{"formula": "WN", "sg": "P63mc", "xc": "PBEsol", "average DOS within approximately ±0.2 eV of the Fermi level [states/eV per atom]": 0.673, "average electron speed at the Fermi level [10⁵ m/s]": 3.993}
{"formula": "Ta2Li2O3Te3", "sg": "R3", "xc": "PBE", "calculated band gap [eV]": 0.00}
{"formula": "SnSSe", "case": "sheet", "xc": "vdW-DF-C09", "lowest q = 0 optical phonon frequency ν_opt (minus sign if imaginary) [cm⁻¹]": 140.3}
{"formula": "Si2C3", "sg": "I-4m2", "case": "-2.4% axial strain in the [001] direction", "xc": "GFN1-xTB (tight binding)", "m_e* [m_e]": 0.54}